Computed values

With PBEsol, we obtain for YRuSi [P4/nmm] a DOS within ~0.4 eV of EF of 0.670 states/eV per atom. Calculations on Al substituting for Ge (Al_Ge) in Hf₃Ge [P1, no. 1] (1 of 8 replaced) with r2SCAN yield a DOS within ~0.4 eV of EF of 0.828 states/eV per atom. Calculations on Ga substituting for In (Ga_In) (site 1 of 3) in CoIn₆ [P4/mmm, no. 123] (1 of 24 replaced) with LDA yield a DOS within ~0.4 eV of EF of 0.617 states/eV per atom. Calculations on YRh₂B₂C [Fmmm, no. 69] with r2SCAN yield a DOS within ~0.4 eV of EF of 0.340 states/eV per atom.